We ran r2SCAN+rVV10 on Ni(111) on BaF2(111) (fluorite structure) and found that its interface distance d_int is 2.22 Å.
When MgTiO3 (0001) (ilmenite structure) covered by In (101) is calculated with r2SCAN+rVV10, the interface distance d_int is 2.50 Å.
When SiC (11−20) (4H structure) covered by Cd (0001) is calculated with r2SCAN+rVV10, the interface distance d_int is 2.35 Å.
We ran r2SCAN+rVV10 on TiO2 (101) (anatase structure) covered by Co (0001) and found that its interface distance d_int is 1.63 Å.
When La2O3 (0001) (A-type sesquioxide structure) covered by V (110) is calculated with r2SCAN+rVV10, the interface distance d_int is 1.17 Å.
We ran r2SCAN+rVV10 on LiTaO3 (11−20) (lithium niobate structure) covered by W (110) and found that its interface distance d_int is 1.43 Å.
We ran r2SCAN+rVV10 on KCl (110) (rock salt structure) covered by Co (0001) and found that its interface distance d_int is 2.62 Å.
When TiN(001) on SiO2(0001) (quartz structure) is calculated with r2SCAN+rVV10, the interface distance d_int is 2.95 Å.